At the HSE03 level, a sheet of BiSbSTe2 (remark: doubtful) shows a valence band maximum below the vacuum level of 6.32 eV.